Calculated properties

- amorphous HfO2 with 6.7 F per nm², F atom (bonded to C, and to Hf of the surface) of intact adsorbed CHF3, coverage 0.84 per nm²: r2SCAN ΔSCF on r2SCAN+rVV10 geometries (remark: not checked against measurements; one small patch, and a learned potential made the glass; the surface is metastable, as it has a lower form) ΔBE(F 1s) vs. F bonded to C in CHF$_3$(g) -0.29 eV, initial-state contribution to the F 1s core-level shift relative to F bonded to C in gas-phase CHF$_3$ 1.49 eV, F 1s BE shift due to final-state effects, referenced to F bound to C in CHF$_3$ vapor -1.78 eV
- reaction iPr-amd* → CH3CH(CH3)NC(CH3)NC(CH3)CH3* + H* on Al-terminated Ni2Al3(10-11), iPr-amd: N,N'-diisopropylacetamidinate: harmonic transition-state theory on RPBE//rev-vdW-DF2 log10 of the forward rate constant in s⁻¹ at 200 °C -3.4, log10 of the forward rate constant in s⁻¹ at 300 °C -0.8, log10 of the forward rate constant in s⁻¹ at 400 °C 1.1, log10 of the reverse reaction rate per site in s⁻¹ at unit coverages and 300 °C -1.1
- additional Sc atom in carbon-doped oxide (SiCOH) with one methyl per Si atom, averaged over the lowest-energy site in each cell: DFT (r2SCAN) (remark: not checked against measurements; the glass is a bond-switching model) double donor level (2+/+) above E$_v$ 1.62 eV, donor level (+/0) above E$_v$ 4.63 eV
- gaseous [ZnBr2]2, name: zinc dibromide dimer: binary-encounter-Bethe (BEB) theory on G0W0 levels//ωB97X-D3(BJ) (remark: not checked against measurements) electron collisional ionisation rate coefficient in a Maxwellian plasma with kT_e = 2 eV 5.7e-16 m³/s, electron collisional ionisation rate coefficient in a Maxwellian plasma with kT_e = 3 eV 4.9e-15 m³/s, electron collisional ionisation rate coefficient in a Maxwellian plasma with kT_e = 5 eV 3.2e-14 m³/s, electron collisional ionisation rate coefficient in a Maxwellian plasma with kT_e = 10 eV 1.6e-13 m³/s